{"compound": "AlAuPd₄", "space_group": "No. 2", "method": "MACE-MPA-0 (machine-learned potential)", "frequency of the highest optical mode at Γ in the computed cell [1/cm]": 217.4}
{"compound": "Ca3MgRh4N4", "space_group": "I4/mmm", "method": "DFT-PBEsol", "V/N [Å³ per atom]": 14.8}
{"compound": "GaScYN₃", "space_group": "No. 156", "system": "+1.5% uniaxial strain along [1-100], other dimensions held", "method": "GLLB-SC", "calculated bandgap [eV]": 2.30}
{"compound": "Ge3Si", "space_group": "P3m1", "system": "-2% biaxial strain in the (0001) plane", "method": "DFT-r2SCAN", "a [Å]": 3.869, "c lattice constant [Å]": 6.557, "volumetric mass density [g cm⁻³]": 4.804, "average nearest-neighbour interatomic distance [Å]": 2.390, "smallest first-neighbour distance of germanium [Å]": 2.378, "first-shell Ge bond distance (max.) [Å]": 2.457}
{"compound": "ordered Mg₀.₈Zn₀.₂Se", "space_group": "No. 160", "method": "r²SCAN+D4", "V/N [Å³ per atom]": 25.3}
{"compound": "Be₂Cd₃Se₂Te₃", "space_group": "No. 160", "method": "PET-OMAD-S (machine-learned potential)", "V/N [Å³ per atom]": 26.9}
{"compound": "SnAg₂MgS₄", "space_group": "No. 111", "system": "-2% biaxial strain in the (001) plane", "method": "DFT-HSE06", "frequency of the lowest Γ-point optical mode (negative values denote imaginary frequencies) [1/cm]": 35.70}
{"compound": "ordered Mg₀.₅Cd₀.₅S₀.₂₅Se₀.₇₅", "space_group": "No. 156", "system": "+2% biaxial strain in the (11-20) plane, other dimensions held", "method": "DFT-PBEsol", "calculated bandgap [eV]": 1.07}